Simulation summary

r2SCAN predicts that Y3Rh3In2Sn [Amm2, No. 38] has an ε2 at 0.5 eV excluding the intraband (Drude) term of 71, an ε2 at 0.75 eV excluding the intraband (Drude) term of 53, an ε2 at 1 eV excluding the intraband (Drude) term of 35, an ε2 at 1.25 eV excluding the intraband (Drude) term of 24, an ε2 at 1.5 eV excluding the intraband (Drude) term of 18 and an ε2 at 2 eV excluding the intraband (Drude) term of 13.
r2SCAN gives Hf2Zr3Zn3 [Immm, No. 71] (remark: metallic, and in good metals electrons carry most of the heat) a B/G of 3.05, a longitudinal wave speed cL of 4.23 km s⁻¹, a sound velocity vT (shear mode) of 2.02 km s⁻¹, a mean sound velocity vm of 2.27 km s⁻¹, a Debye temperature of 251 K and a κ_min of 0.64 W/m-K.